transition-state theory on optB88-vdW//r2SCAN+rVV10 gives the reaction HBpin → C6H12BO2* + H* (by C-H scission; HBpin = pinacolborane) on bare Mo(110) (1.12 nm² cell, gas at 10 Pa) (remark: r2SCAN+rVV10 missed its lab check on sticking probabilities; with estimated vibrations) a log10(r_net / s⁻¹) per site at 150 °C, competing reactions neglected of 4.3, a log10(r_net / s⁻¹) per site at 250 °C, competing reactions neglected of 4.3, a log10(r_net / s⁻¹) per site at 350 °C, competing reactions neglected of 4.3 and a log10(r_net / s⁻¹) per site at 450 °C, competing reactions neglected of 4.2.
transition-state theory on optB88-vdW//r2SCAN+rVV10 gives the reaction Hf(NMe2)4 → C8H23HfN4* + H* (by C-H scission; Hf(NMe2)4 = tetrakis(dimethylamido)hafnium) on bare C54-TiSi₂(001) slab (1.57 nm² surface unit cell, gas-phase pressure of 10 Pa) (remark: r2SCAN+rVV10 missed its lab check on sticking probabilities; assumes that the H is carried off; the slab has a lower form; with estimated vibrations) a log10(r_net / s⁻¹) per site at 150 °C, competing reactions neglected of 1.0, a log10(r_net / s⁻¹) per site at 250 °C, competing reactions neglected of 3.2, a log10(r_net / s⁻¹) per site at 350 °C, competing reactions neglected of 4.0 and a log10(r_net / s⁻¹) per site at 450 °C, competing reactions neglected of 4.0.
transition-state theory on rev-vdW-DF2//r2SCAN+rVV10 gives the reaction O-H* + MoOCl4 → O-MoOCl3* + HCl at a full inhibitor layer of ethanol (bound by EtOH + OH* → C2H5O* + H2O; 5.4 per nm²) on a-Al₂O₃ with a surface OH coverage of 7.2 per nm² (1.11 nm² surface unit cell, gas-phase pressure of 10 Pa) (remark: not checked against measurements; an unconfirmed saddle; one patch of a glass that a learned potential made; the separated products may be too high; the slab has a lower form; with estimated vibrations) a log10(r_net / s⁻¹) per site at 250 °C, competing reactions neglected of -1.4, a log10(r_net / s⁻¹) per site at 400 °C, competing reactions neglected of -1.1 and a log10(r_net / s⁻¹) per site at 550 °C, competing reactions neglected of -0.8.
transition-state theory on HSE06-D3(BJ)//r2SCAN+rVV10 gives the reaction [C2H3O2]* + HfCl4 → Cl* + [C2H3O2]HfCl3* at a full inhibitor layer of acetic acid (bound by AcOH + OH* → C2H3O2* + H2O; 6.7 per nm²), less one molecule per cell, on a-HfO₂ with a surface OH coverage of 6.7 per nm² (1.19 nm² surface unit cell, gas-phase pressure of 10 Pa) (remark: not checked against measurements; an unconfirmed saddle; in the adsorbed product the ligand only bridges to the surface; one patch of a glass that a learned potential made; the product can fall back, so it assumes a further step that takes 1 s; with estimated vibrations) a log10(r_net / s⁻¹) per site at 150 °C, competing reactions neglected of -5.5, a log10(r_net / s⁻¹) per site at 250 °C, competing reactions neglected of -3.1 and a log10(r_net / s⁻¹) per site at 350 °C, competing reactions neglected of -2.6.
transition-state theory on HSE06-D3(BJ)//r2SCAN+rVV10 gives the reaction RuO4 → RuO4* (in which the surface's Si-N bond parts) at a full inhibitor layer of hexafluoroacetylacetone (enol) (bound by Hhfac + NH2* → C5HO2F6* + NH3; 1.7 per nm²) on amorphous Si3N4 with 4.3 NH2 and 4.3 NH per nm² (1.16 nm² cell, gas at 10 Pa) (remark: not checked against measurements; a structure isn't fully relaxed; from a constrained structure, not a true saddle; its edge-sharing tetrahedra may be unusually reactive; one patch of a glass that a learned potential made; the final products' energy is unknown; the slab has a lower form; with estimated vibrations) a log10(r_net / s⁻¹) per site at 150 °C, competing reactions neglected of -24.3, a log10(r_net / s⁻¹) per site at 250 °C, competing reactions neglected of -19.5 and a log10(r_net / s⁻¹) per site at 350 °C, competing reactions neglected of -16.2.
transition-state theory on rev-vdW-DF2//r2SCAN+rVV10 predicts that the reaction [C11H19O2]* + RuO4 → [C11H19O2]O2RuO2* at a full inhibitor layer of 2,2,6,6-tetramethyl-3,5-heptanedione (enol) (bound by Hthd + OH* → C11H19O2* + H2O; 1.4 per nm²), less one molecule per cell, on a-SiO₂ with a surface OH coverage of 4.1 per nm² (1.45 nm² surface unit cell, gas-phase pressure of 10 Pa) (remark: not checked against measurements; an unconfirmed saddle; one patch of a glass that a learned potential made; other bonds change too; the product can fall back, so it assumes a further step that takes 1 s; the slab has a lower form; with estimated vibrations) has a log10(r_net / s⁻¹) per site at 150 °C, competing reactions neglected of 0.3, a log10(r_net / s⁻¹) per site at 250 °C, competing reactions neglected of -1.9 and a log10(r_net / s⁻¹) per site at 350 °C, competing reactions neglected of -3.5.
transition-state theory on rev-vdW-DF2//r2SCAN+rVV10 gives the reaction Hf(NMe2)4 → Hf(NMe2)3* + NMe2* (Hf(NMe2)4 = tetrakis(dimethylamido)hafnium) at a full inhibitor layer of butanoic acid (bound by nPrCOOH → C4H7O2* + ½ H2; 6.3 per nm²) on Ru (0001), bare (1.57 nm² surface unit cell, gas-phase pressure of 10 Pa) (remark: not checked against measurements; a structure isn't fully relaxed; a surface atom is drawn up, over an unknown barrier; from a constrained structure, not a true saddle; the final products' energy is unknown; the inhibitors move aside, over an unknown barrier; with estimated vibrations) a log10(r_net / s⁻¹) per site at 150 °C, competing reactions neglected of -87.1, a log10(r_net / s⁻¹) per site at 250 °C, competing reactions neglected of -71.8 and a log10(r_net / s⁻¹) per site at 350 °C, competing reactions neglected of -61.3.
transition-state theory on HSE06-D3(BJ)//r2SCAN+rVV10 gives the reaction Ru(C6H6)(chd) → Ru(C6H6)* + chd (Ru(C6H6)(chd) = (benzene)(1,3-cyclohexadiene)ruthenium) on AlN(0001), with NH2 on three in four of the top Al atoms and NH3 on the rest (1.00 nm² cell, gas at 10 Pa) (remark: r2SCAN+rVV10 missed its lab check on sticking probabilities; a lower path may exist; a spin crossing wasn't calculated; the path was followed in a higher electronic state; the polar slab has an unscreened field) a log10(r_net / s⁻¹) per site at 150 °C, competing reactions neglected of -22.6, a log10(r_net / s⁻¹) per site at 250 °C, competing reactions neglected of -18.1, a log10(r_net / s⁻¹) per site at 350 °C, competing reactions neglected of -15.0 and a log10(r_net / s⁻¹) per site at 450 °C, competing reactions neglected of -12.7.